Relaxed structures from a DFT study of the reaction O-H* + O-AlMe2* → (O)2AlMe* + CH4 (later ligand exchange; following O-H* + AlMe3 → O-AlMe2* + CH4; the grafted Al is bonded to one O and one OH of the surface) on hydroxylated α-Al2O3(0001), with 15.3 bridging OH per nm²

They can include metastable forms and reference structures, such as a clean host or a free molecule. Learned potentials proposed many of the starting structures, and made any amorphous part.

A slab (Al50CH22O84), relaxed in r2SCAN+rVV10 with the first 35 atoms held:
157
Lattice="12.5758 0 0 -6.2879 10.891 0 0 0 22.5" pbc="T T F"
Al 0.001 0 6
Al 8.085 1.556 6
Al 3.594 3.112 6
Al -0.897 4.668 6
Al 7.187 6.224 6
Al 2.696 7.78 6
Al -1.796 9.335 6
O 11.002 0.59 6.137
O 1.299 1.069 6.137
O 3.871 1.453 6.137
O 6.511 2.146 6.137
O 9.383 2.625 6.137
O -0.621 3.009 6.137
O 2.019 3.702 6.137
O 4.892 4.181 6.137
O 7.464 4.565 6.137
O -2.472 5.258 6.137
O 0.401 5.737 6.137
O 2.972 6.121 6.137
O 5.612 6.814 6.137
O -4.091 7.293 6.137
O -1.519 7.677 6.137
O 1.121 8.369 6.137
O 3.994 8.848 6.137
O 6.565 9.233 6.137
O -3.37 9.925 6.137
O -0.498 10.404 6.137
O 2.074 10.788 6.137
Al 5.39 1.038 7.002
Al 0.899 2.594 7.002
Al 8.984 4.149 7.002
Al 4.492 5.705 7.002
Al 0.001 7.261 7.002
Al -4.49 8.817 7.002
Al 3.594 10.373 7.002
Al 2.693 0.521 7.281
Al 10.782 2.076 7.28
Al 6.288 3.633 7.282
Al 1.796 5.186 7.283
Al -2.695 6.74 7.28
Al 5.39 8.297 7.282
Al 0.9 9.854 7.278
O 4.279 0.064 8.284
O 6.788 0.557 8.283
O 9.601 0.934 8.274
O -0.215 1.621 8.28
O 2.298 2.114 8.277
O 5.105 2.487 8.281
O 7.866 3.178 8.28
O 10.381 3.672 8.278
O 0.613 4.042 8.276
O 3.376 4.734 8.279
O 5.89 5.226 8.277
O 8.697 5.601 8.279
O -1.118 6.292 8.282
O 1.397 6.785 8.278
O 4.207 7.157 8.279
O 6.971 7.844 8.283
O -3.092 8.335 8.28
O -0.288 8.714 8.277
O 2.479 9.401 8.279
O 4.995 9.894 8.279
O -4.773 10.266 8.279
Al 8.092 1.56 9.143
Al -1.797 9.33 9.136
Al 0.007 0.002 9.152
Al 3.589 3.114 9.153
Al -0.897 4.663 9.158
Al 7.185 6.22 9.156
Al 2.697 7.778 9.157
Al 5.385 1.044 9.61
Al 0.894 2.602 9.617
Al 8.979 4.155 9.613
Al 4.484 5.706 9.616
Al -0.006 7.249 9.606
Al -4.5 8.809 9.615
Al 3.607 10.367 9.603
O 8.376 0.133 10.445
O 0.204 5.616 10.448
O 11.186 0.477 10.465
O 1.11 0.965 10.466
O 3.868 1.672 10.466
O 6.693 2.029 10.473
O 9.193 2.523 10.465
O -0.629 3.229 10.467
O 2.201 3.592 10.468
O 4.706 4.074 10.463
O 7.458 4.787 10.465
O -2.294 5.145 10.47
O 2.963 6.344 10.461
O 5.795 6.701 10.467
O 8.304 7.184 10.474
O -1.514 7.91 10.484
O 1.284 8.275 10.454
O 3.797 8.74 10.466
O 6.561 9.455 10.467
O -3.189 9.822 10.458
O -0.675 10.296 10.487
Al 0.948 9.877 11.312
Al 2.686 0.527 11.388
Al 10.779 2.072 11.386
Al 6.283 3.634 11.39
Al 1.783 5.204 11.425
Al -2.682 6.722 11.421
Al 5.379 8.294 11.395
Al 12.547 0.016 11.723
Al 8.06 1.587 11.718
Al 3.567 3.143 11.72
Al -0.935 4.694 11.735
Al 7.16 6.248 11.728
Al 2.659 7.752 11.744
Al -1.849 9.358 11.687
O 6.956 0.405 12.61
H 4.804 0.626 12.636
O 9.593 1.093 12.565
O -0.43 1.536 12.629
O 2.449 1.996 12.608
H 0.316 2.161 12.649
O 5.109 2.645 12.567
O 7.654 3.093 12.633
O 10.519 3.544 12.611
O 0.608 4.204 12.579
O 3.153 4.641 12.624
O 6.036 5.109 12.611
O 8.695 5.764 12.575
O -1.302 6.222 12.611
O 1.509 6.674 12.577
O 4.216 7.315 12.557
O 6.757 7.77 12.629
O -2.964 8.238 12.591
H 7.506 8.388 12.64
O 2.253 9.308 12.6
O 5.126 9.781 12.605
H 3.024 9.9 12.641
O -4.771 10.439 12.571
O -2.205 10.865 12.629
H 8.408 3.706 12.656
H 3.866 5.294 12.698
O -0.313 8.876 12.699
Al 0.012 7.13 13.31
H 7.452 0.122 13.385
H 2.833 1.732 13.448
H -1.658 3.268 13.44
H 6.426 4.831 13.443
H -0.251 9.496 13.436
H 5.491 9.49 13.443
H 9.769 1.358 13.467
H 5.267 2.921 13.47
H 0.896 4.409 13.47
H 8.895 5.949 13.491
H 4.351 7.48 13.489
H -2.716 8.035 13.494
H -4.624 10.719 13.474
C -0.031 7.308 15.265
H 0.749 7.985 15.631
H -0.984 7.684 15.656
H 0.141 6.349 15.766

A slab (Al50CH22O84), relaxed in r2SCAN+rVV10 with the first 35 atoms held:
157
Lattice="12.5758 0 0 -6.2879 10.891 0 0 0 22.5" pbc="T T F"
Al 0.001 0 6
Al 8.085 1.556 6
Al 3.594 3.112 6
Al -0.897 4.668 6
Al 7.187 6.224 6
Al 2.696 7.78 6
Al -1.796 9.335 6
O 11.002 0.59 6.137
O 1.299 1.069 6.137
O 3.871 1.453 6.137
O 6.511 2.146 6.137
O 9.383 2.625 6.137
O -0.621 3.009 6.137
O 2.019 3.702 6.137
O 4.892 4.181 6.137
O 7.464 4.565 6.137
O -2.472 5.258 6.137
O 0.401 5.737 6.137
O 2.972 6.121 6.137
O 5.612 6.814 6.137
O -4.091 7.293 6.137
O -1.519 7.677 6.137
O 1.121 8.369 6.137
O 3.994 8.848 6.137
O 6.565 9.233 6.137
O -3.37 9.925 6.137
O -0.498 10.404 6.137
O 2.074 10.788 6.137
Al 5.39 1.038 7.002
Al 0.899 2.594 7.002
Al 8.984 4.149 7.002
Al 4.492 5.705 7.002
Al 0.001 7.261 7.002
Al -4.49 8.817 7.002
Al 3.594 10.373 7.002
Al 2.696 0.52 7.282
Al 10.781 2.075 7.284
Al 6.288 3.631 7.281
Al 1.796 5.184 7.281
Al -2.694 6.742 7.281
Al 5.393 8.299 7.281
Al 0.896 9.855 7.278
O 4.273 0.067 8.278
O 6.791 0.557 8.279
O 9.598 0.931 8.285
O -0.217 1.623 8.284
O 2.296 2.119 8.28
O 5.105 2.49 8.279
O 7.87 3.175 8.282
O 10.383 3.667 8.281
O 0.613 4.046 8.281
O 3.378 4.734 8.279
O 5.891 5.226 8.276
O 8.699 5.598 8.277
O -1.113 6.287 8.279
O 1.398 6.782 8.274
O 4.209 7.158 8.278
O 6.97 7.845 8.28
O -3.093 8.336 8.277
O -0.285 8.712 8.278
O 2.484 9.404 8.274
O 4.994 9.895 8.283
O -4.773 10.268 8.279
Al 7.19 6.221 9.149
Al 2.693 7.782 9.122
Al 0.009 0.003 9.155
Al 8.084 1.553 9.153
Al 3.588 3.115 9.158
Al -0.897 4.668 9.153
Al -1.803 9.333 9.16
Al 5.377 1.048 9.605
Al 0.903 2.601 9.623
Al 8.98 4.141 9.612
Al 4.494 5.697 9.61
Al 0.001 7.262 9.609
Al -4.487 8.818 9.613
Al 3.6 10.372 9.613
O 1.329 8.282 10.439
O -0.699 10.3 10.444
O 8.367 0.102 10.477
O 11.188 0.473 10.478
O 1.114 0.961 10.468
O 3.865 1.681 10.461
O 6.7 2.029 10.462
O 9.201 2.509 10.474
O -0.619 3.231 10.478
O 2.192 3.605 10.483
O 4.708 4.074 10.464
O 7.462 4.779 10.465
O -2.293 5.136 10.463
O 0.208 5.64 10.476
O 2.966 6.331 10.451
O 5.804 6.698 10.461
O 8.298 7.182 10.461
O -1.518 7.889 10.462
O 3.819 8.742 10.475
O 6.57 9.456 10.466
O -3.18 9.8 10.473
Al 0.852 9.864 11.324
Al 2.706 0.505 11.39
Al 10.786 2.062 11.399
Al 6.285 3.618 11.39
Al -2.706 6.736 11.377
Al 5.423 8.3 11.39
Al 1.778 5.225 11.467
Al 12.561 0.018 11.733
Al 8.077 1.569 11.73
Al 3.555 3.143 11.723
Al -0.928 4.67 11.721
Al 7.164 6.231 11.72
Al 2.747 7.727 11.651
Al -1.772 9.336 11.761
O 6.935 0.43 12.543
H -0.596 6.802 12.468
O 4.266 7.305 12.53
H 4.811 0.616 12.636
O 9.606 1.073 12.588
O -0.417 1.539 12.636
O 2.436 1.996 12.601
O 5.1 2.657 12.573
O 7.661 3.084 12.635
O 10.528 3.541 12.62
O 0.605 4.269 12.621
O 3.161 4.656 12.627
O 6.047 5.101 12.617
O 8.705 5.759 12.568
O -1.338 6.201 12.614
O 1.567 6.767 12.64
O 6.787 7.762 12.624
O -2.927 8.215 12.617
H 7.55 8.365 12.647
O -0.231 8.911 12.6
O 5.143 9.771 12.622
O -4.764 10.426 12.571
O -2.215 10.876 12.616
H 0.345 2.144 12.671
H 8.409 3.704 12.662
H 3.896 5.285 12.685
O 2.268 9.218 12.713
H 2.989 9.859 12.869
H 2.805 1.737 13.448
H -1.634 3.27 13.443
H 6.455 4.814 13.437
H 5.55 9.47 13.438
H 6.999 0.204 13.469
H 9.756 1.381 13.483
H 5.24 2.958 13.47
H 0.767 4.656 13.484
H 8.863 6.038 13.469
H 4.416 7.429 13.465
H -2.54 7.937 13.451
H -4.582 10.671 13.477
Al 0.977 8.129 13.571
C 0.913 8.122 15.513
H 0.198 7.38 15.881
H 0.604 9.086 15.93
H 1.879 7.871 15.96
